First-principles data

GGA-PBEsol gives Eu2MgSi2O7 (P-421m) a near-Fermi-level density of states (DOS, window half-width ≈ 0.4 eV) of 1.415 states/eV per atom, a spin polarization around the Fermi energy of 99.26 % and a maximum site-projected spin moment of 6.776 Bohr magnetons.
rev-vdW-DF2 gives a Sr substitutional on Ca in BiCa<sub>2</sub>Pd<sub>3</sub> (R-3m) (25% Sr-doped) a near-Fermi-level density of states (DOS, window half-width ≈ 0.4 eV) of 0.457 states/eV per atom.
HSE gives neutral antisite Cu on the La sublattice in AsCu<sub>4</sub>LaP<sub>2</sub> (P4/nmm) (32-site supercell) a near-Fermi-level density of states (DOS, window half-width ≈ 0.4 eV) of 0.185 states/eV per atom.
GGA-PBEsol predicts that Mg<sub>11</sub>NiSr (P-1) has a near-Fermi-level density of states (DOS, window half-width ≈ 0.4 eV) of 0.516 states/eV per atom.
MS-B86bl predicts that Ba<sub>2</sub>Pd<sub>9</sub>Sr (C2/m) has a near-Fermi-level density of states (DOS, window half-width ≈ 0.4 eV) of 0.663 states/eV per atom.
GGA-PBEsol gives Al substituting for Si (9-fold site) in PdNi2Si4 (R-3m) (1 in 16) a near-Fermi-level density of states (DOS, window half-width ≈ 0.4 eV) of 0.285 states/eV per atom.
optB88-vdW predicts that neutral antisite Fe on the Ga sublattice in BFe<sub>6</sub>Ga<sub>2</sub> (P31m) (27-site supercell) has a near-Fermi-level density of states (DOS, window half-width ≈ 0.4 eV) of 0.751 states/eV per atom, a spin polarization around the Fermi energy of -36.33 %, a total spin moment per cell of 42.61 Bohr magnetons and a maximum site-projected spin moment of 2.506 Bohr magnetons.
LDA predicts that GeNiTa (Pnma) has a near-Fermi-level density of states (DOS, window half-width ≈ 0.4 eV) of 0.559 states/eV per atom.
HSE gives AlCoSi (P2<sub>1</sub>/m) (remark: doubtful: the average over energy may be far from the value at the Fermi level itself, and can even change the other way) a near-Fermi-level density of states (DOS, window half-width ≈ 0.4 eV) of 0.338 states/eV per atom.
r²SCAN gives Hf<sub>7</sub>Ni<sub>9</sub>Ti<sub>2</sub> (Cm) a near-Fermi-level density of states (DOS, window half-width ≈ 0.4 eV) of 0.897 states/eV per atom.
HSE gives B<sub>4</sub>Co<sub>4</sub>La (P4<sub>2</sub>/n) a near-Fermi-level density of states (DOS, window half-width ≈ 0.4 eV) of 0.276 states/eV per atom.
r2SCAN+rVV10 predicts that a Ni substitutional on Cu in AuCu<sub>2</sub>Pd<sub>5</sub> (I4/mmm) (1-in-8 replacement) has a near-Fermi-level density of states (DOS, window half-width ≈ 0.4 eV) of 0.848 states/eV per atom, a spin polarization around the Fermi energy of -9.08 % and a maximum site-projected spin moment of 1.147 Bohr magnetons.
OFR2 gives VNi3Se4 (P-43m) a near-Fermi-level density of states (DOS, window half-width ≈ 0.4 eV) of 0.880 states/eV per atom.
r²SCAN gives As substituting for Sb in Zr6IrSb2 (P-62m) (25% As) a near-Fermi-level density of states (DOS, window half-width ≈ 0.4 eV) of 0.732 states/eV per atom.
LDA gives BaCuNiP4 (I-4m2) a near-Fermi-level density of states (DOS, window half-width ≈ 0.4 eV) of 0.245 states/eV per atom.
r2SCAN+SOC predicts that Al substituting for Si (site 2 of 2) in CaZrIr4Si4 (P4/mmm) (1 in 16) has a near-Fermi-level density of states (DOS, window half-width ≈ 0.4 eV) of 0.309 states/eV per atom.
GGA-PBEsol gives Ni4ZnO8 (R-3m) (remark: not the ground state) a near-Fermi-level density of states (DOS, window half-width ≈ 0.4 eV) of 0.525 states/eV per atom, a spin polarization around the Fermi energy of 17.66 % and a maximum site-projected spin moment of 1.334 Bohr magnetons.
HSE predicts that AsCu<sub>3</sub>Se<sub>4</sub> (Pmm2) has a near-Fermi-level density of states (DOS, window half-width ≈ 0.4 eV) of 0.332 states/eV per atom.
optPBE-vdW predicts that neutral interstitial Ti in AsC<sub>2</sub>PTi<sub>4</sub> (P-6m2) (32-site supercell) has a near-Fermi-level density of states (DOS, window half-width ≈ 0.4 eV) of 0.450 states/eV per atom.
GGA-PBEsol gives CaAuZn3 (C2/c) a near-Fermi-level density of states (DOS, window half-width ≈ 0.4 eV) of 0.433 states/eV per atom.
r²SCAN predicts that A15 PtTa<sub>3</sub> has a near-Fermi-level density of states (DOS, window half-width ≈ 0.4 eV) of 0.941 states/eV per atom.
r²SCAN predicts that neutral interstitial In in Ca<sub>5</sub>In<sub>2</sub> (C2/c) (28-site supercell) has a near-Fermi-level density of states (DOS, window half-width ≈ 0.4 eV) of 0.455 states/eV per atom.
r2SCAN+SOC gives TaWC (P-3m1) a near-Fermi-level density of states (DOS, window half-width ≈ 0.4 eV) of 0.328 states/eV per atom.
HSE predicts that a neutral Pd vacancy defect (4-fold site) in Ca<sub>2</sub>Ge<sub>4</sub>Pd<sub>3</sub>Rh (P-4m2) (40-site supercell) has a near-Fermi-level density of states (DOS, window half-width ≈ 0.4 eV) of 0.334 states/eV per atom.
Experiment gives Mn3Ga (P63/mmc) an ordered moment of 2.4 μB (D0_19, for Mn). LDA gives D019 Mn3Ga (P63/mmc) (remark: not the ground state) a near-Fermi-level density of states (DOS, window half-width ≈ 0.4 eV) of 1.272 states/eV per atom, a spin polarization around the Fermi energy of -3.77 % and a maximum site-projected spin moment of 2.874 Bohr magnetons.
HISS predicts that Zr3Co4Ge4 (C2/m) has a near-Fermi-level density of states (DOS, window half-width ≈ 0.4 eV) of 0.320 states/eV per atom.
HSE gives Si<sub>2</sub>Ta<sub>2</sub>W (P4/mbm) a near-Fermi-level density of states (DOS, window half-width ≈ 0.4 eV) of 0.425 states/eV per atom.
r²SCAN predicts that Pb substituting for Sn (site 2 of 3) in La4GaSn3 (Pmm2) (1 in 12) has a near-Fermi-level density of states (DOS, window half-width ≈ 0.4 eV) of 0.777 states/eV per atom.
r2SCAN+SOC gives a Fe substitutional on Ru in ruthenium monoboride (Immm) (12.5% Fe-doped) a near-Fermi-level density of states (DOS, window half-width ≈ 0.4 eV) of 0.343 states/eV per atom.
optPBE-vdW gives CoNb<sub>2</sub>Ni<sub>3</sub> (P6<sub>3</sub>/mmc) a near-Fermi-level density of states (DOS, window half-width ≈ 0.4 eV) of 1.452 states/eV per atom, a spin polarization around the Fermi energy of -0.85 % and a maximum site-projected spin moment of 0.709 Bohr magnetons.
OFR2 predicts that L12-ordered Au<sub>3</sub>Cu has a near-Fermi-level density of states (DOS, window half-width ≈ 0.4 eV) of 0.296 states/eV per atom.
HSEsol gives A15 AlMo<sub>3</sub> (Pm-3n) a near-Fermi-level density of states (DOS, window half-width ≈ 0.4 eV) of 0.331 states/eV per atom.